First-principles data

monoclinic Ca3AlSi3 [C2/m]
functional: r2SCAN meta-GGA
CIE 1976 lightness: 73
CIELAB a*: -1
CIELAB b*: -2
C* (CIELAB color): 2

orthorhombic Sr4PdIn3 [Pmm2]
functional: r2SCAN meta-GGA
CIE 1976 lightness: 76
CIELAB a*: 7
CIELAB b*: 3
C* (CIELAB color): 7

hexagonal Sc4AuSiC2 [P-6m2]
functional: r2SCAN meta-GGA
CIE 1976 lightness: 80
CIELAB a*: 0.00
CIELAB b*: 1
C* (CIELAB color): 2

tetragonal La3Ir2B2N3 [I4/mmm]
functional: r2SCAN meta-GGA
CIE 1976 lightness: 66
CIELAB a*: 2
CIELAB b*: 0.00
C* (CIELAB color): 2